Relaxed structures from a DFT study of a Si dangling bond (backed by three C) near the interface of SiO2 on the polar faces of 4H-SiC (model 3)

They can include metastable forms and reference structures, such as a clean host or a free molecule. Learned potentials proposed many of the starting structures, and made any amorphous part.

A reaction's end (C91H9O63Si119, net moment 1 μB), relaxed in HSE06:
282
Lattice="11.0972 0 0 -0.4268 11.089 0 -0.2774 0.1456 26.3739" pbc="T T T"
C 4.112 4.498 0.612
C 3.269 7.487 0.591
C 8.027 0.793 0.678
C 5.023 1.529 0.708
C 10.124 3.017 0.737
C 7.127 3.768 0.685
C 5.503 9.649 0.685
C 0.033 0.058 0.755
C 1.951 2.186 0.754
C 1.148 5.225 0.753
C 9.29 5.973 0.797
C 6.306 6.713 0.768
C 0.328 8.176 0.798
C 8.508 8.983 0.819
C 2.406 10.415 0.837
Si 3.707 2.755 1.244
Si 9.767 1.269 1.282
Si 6.731 2.031 1.315
Si 0.721 3.502 1.345
Si 8.842 4.247 1.327
Si 5.84 4.985 1.309
Si 2.859 5.744 1.271
Si 5.005 7.944 1.306
Si 4.181 10.888 1.287
Si -0.111 6.46 1.375
Si 8.023 7.208 1.353
Si 2.025 8.662 1.377
Si 10.224 9.45 1.413
Si 7.171 10.186 1.371
Si 1.62 0.548 1.627
C 9.725 1.28 3.203
C 6.722 2.026 3.202
C 3.716 2.765 3.169
C 0.742 3.503 3.235
C 8.849 4.241 3.219
C 5.853 4.984 3.197
C 2.88 5.734 3.182
C 8.012 7.219 3.235
C 5.004 7.944 3.201
C 7.162 10.166 3.242
C 4.163 10.891 3.2
C -0.102 6.463 3.257
C 2.036 8.669 3.262
C 10.173 9.43 3.287
C 1.61 0.548 3.415
Si 6.296 0.302 3.845
Si 8.434 2.513 3.837
Si 5.431 3.26 3.82
Si 2.453 4.006 3.832
Si 7.571 5.478 3.839
Si 4.578 6.218 3.833
Si 6.718 8.434 3.848
Si 3.341 1.053 3.887
Si 0.307 1.798 3.908
Si 10.56 4.74 3.863
Si 1.606 6.947 3.873
Si 9.721 7.699 3.881
Si 3.739 9.172 3.861
Si 0.766 9.889 3.944
Si 8.876 10.657 3.872
C 6.297 0.3 5.735
C 8.433 2.516 5.733
C 5.438 3.26 5.718
C 2.457 4.005 5.734
C 7.574 5.478 5.733
C 4.583 6.219 5.729
C 6.718 8.43 5.739
C 3.328 1.051 5.771
C 0.319 1.793 5.785
C 10.568 4.743 5.756
C 1.609 6.953 5.765
C 9.717 7.699 5.769
C 3.738 9.175 5.753
C 0.762 9.905 5.814
C 8.867 10.653 5.761
Si 6.72 2.028 6.346
Si 5.862 4.986 6.348
Si 1.61 0.558 6.4
Si 9.712 1.292 6.38
Si 3.738 2.781 6.369
Si 0.753 3.518 6.388
Si 8.859 4.246 6.356
Si 2.886 5.723 6.378
Si -0.099 6.468 6.389
Si 8.005 7.202 6.366
Si 5.012 7.938 6.368
Si 2.04 8.672 6.407
Si 10.145 9.421 6.403
Si 7.152 10.154 6.358
Si 4.169 10.897 6.377
C 6.717 2.026 8.228
C 3.731 2.781 8.25
C 8.867 4.251 8.237
C 5.862 4.987 8.233
C 7.152 10.147 8.237
C 1.606 0.56 8.291
C 9.717 1.29 8.253
C 0.756 3.518 8.279
C 2.884 5.724 8.27
C -0.092 6.477 8.278
C 8.013 7.204 8.251
C 5.008 7.933 8.255
C 2.034 8.677 8.293
C 10.15 9.427 8.287
C 4.159 10.893 8.255
Si 8.009 0.787 8.841
Si 7.155 3.762 8.838
Si 10.99 0.066 8.919
Si 4.996 1.538 8.858
Si 2.038 2.289 8.916
Si 10.138 3.014 8.884
Si 4.159 4.494 8.899
Si 1.18 5.243 8.915
Si 9.3 5.975 8.883
Si 6.304 6.71 8.866
Si 3.304 7.441 8.919
Si 0.328 8.199 8.939
Si 8.446 8.93 8.888
Si 5.443 9.659 8.87
Si 2.454 10.404 8.909
C 8.005 0.775 10.704
C 4.982 1.532 10.733
C 7.159 3.759 10.704
C 6.316 6.711 10.744
C -0.113 0.08 10.825
C 2.042 2.297 10.821
C 10.133 3.01 10.772
C 4.159 4.496 10.802
C 1.175 5.247 10.813
C 9.315 5.979 10.771
C 3.294 7.435 10.826
C 8.462 8.935 10.776
C 5.44 9.649 10.751
C 2.447 10.407 10.802
C 0.332 8.212 10.857
Si 6.714 2.014 11.238
Si 7.156 10.148 11.346
Si 1.604 0.567 11.429
Si 9.661 1.299 11.414
Si 0.735 3.523 11.412
Si 8.858 4.253 11.362
Si 5.89 4.982 11.353
Si 8.032 7.206 11.367
Si 5.02 7.918 11.376
Si 4.165 10.888 11.373
Si 3.759 2.779 11.462
Si 2.871 5.706 11.477
Si -0.09 6.481 11.465
Si 2.045 8.698 11.488
Si 10.149 9.453 11.485
C 6.702 1.973 13.027
C 8.853 4.274 13.226
C 5.909 4.981 13.205
C 8.058 7.22 13.229
C 5.028 7.878 13.248
C 7.143 10.128 13.214
C 1.604 0.6 13.311
C 9.603 1.313 13.336
C 0.704 3.529 13.287
C 4.182 10.875 13.253
C 3.797 2.78 13.434
C 2.865 5.678 13.427
C -0.071 6.497 13.392
C 2.078 8.722 13.426
C 10.162 9.482 13.441
Si 6.317 0.32 13.732
Si 0.233 1.807 13.835
Si 6.744 8.386 13.777
Si 3.36 1.022 13.903
Si 8.24 2.61 13.856
Si 5.649 3.242 13.88
Si 10.51 4.762 13.915
Si 7.592 5.505 13.859
Si 4.631 6.135 13.872
Si 2.389 3.914 14.033
Si 1.651 6.997 14.044
Si 9.719 7.721 13.963
Si 3.856 9.155 13.95
Si 8.778 10.67 13.959
Si 0.808 10.004 14.054
C 7 3.116 15.232
H 7.596 5.566 15.332
O 6.434 0.464 15.356
O 0.085 1.878 15.446
O 6.738 8.262 15.408
O 3.43 0.835 15.523
O 10.279 4.777 15.542
O 4.797 5.934 15.482
O 9.7 7.636 15.6
O 4.249 9.12 15.578
O 8.465 10.657 15.597
O 2.06 3.628 15.662
O 1.805 7.175 15.678
O 1.017 10.253 15.697
H 8.977 8.093 16.037
H 7.056 3.336 16.288
Si 7.117 11.07 16.421
Si 1.016 2.652 16.512
Si 5.58 8.72 16.453
Si 2.403 0.169 16.579
Si 10.548 4.884 17.124
Si 4.718 6.037 17.076
Si 1.877 6.767 17.241
O 1.71 1.446 17.315
O 6.342 9.904 17.257
O 7.912 1.154 17.446
O 0.034 3.426 17.535
O 0.626 5.861 17.537
O 3.199 5.908 17.546
O 5.278 7.509 17.475
O 5.517 4.833 17.774
O 2.724 10.539 17.804
O 9.354 5.483 18.045
O 1.824 7.881 18.411
Si 7.61 1.629 18.939
O 7.047 3.141 18.97
Si 5.749 4.08 19.182
O 10.519 7.662 19.431
Si 2.589 10.538 19.417
Si 9.644 6.282 19.451
O 4.49 3.167 19.627
O 6.533 0.659 19.673
Si 0.919 8.235 19.717
O 9.003 1.562 19.76
O 1.165 9.845 19.837
O 3.837 9.618 19.915
O 8.189 6.706 19.992
O 3.076 0.944 20.053
O 6.029 5.2 20.308
O 10.423 5.204 20.39
O 5.873 7.85 20.503
Si 3.861 2.179 20.756
Si 6.789 6.548 20.767
Si 4.782 8.926 21.029
O 1.372 7.64 21.166
Si 6.287 0.587 21.284
Si 9.064 1.664 21.365
O 5.037 1.528 21.661
O 5.597 10.146 21.736
O 2.947 3.056 21.751
O 9.439 3.162 21.781
Si 10.364 4.475 21.825
O 10.125 0.639 22.006
O 7.611 1.228 21.959
O 3.821 8.129 22.043
O 2.786 5.703 22.094
O 7.129 6.367 22.343
Si 2.474 7.282 22.296
O 0.706 4.12 22.434
Si 2.304 4.252 22.62
O 9.641 5.497 22.823
O 8.76 9.63 23.276
Si 8.25 5.982 23.429
Si 9.502 11.058 23.454
O 2.03 7.601 23.859
O -0.128 11.046 24.126
O 2.705 4.19 24.204
O 8.666 7.271 24.288
Si 8.069 8.735 24.431
O 9.018 0.822 24.47
O 7.726 4.931 24.508
O 6.464 8.63 24.539
O 5.261 4.107 24.627
O 7.15 2.436 24.674
O 3.972 9.104 24.696
O 5.953 11.11 24.683
O 4.076 6.397 24.769
Si 3.907 4.816 25.116
Si 3.175 7.728 25.054
Si 7.588 0.995 25.2
Si 6.744 3.876 25.208
Si 5.39 9.677 25.205
Si 0.819 0.403 25.576
O 1.361 1.973 25.728
O 8.555 9.407 25.809
O 1.74 10.561 25.804
H 4.752 1.659 25.984
H 9.882 3.186 26.014
H 0.816 5.363 26.029
H 6.048 6.859 26.047
H 9.044 6.138 26.082
H 0.049 8.333 26.076
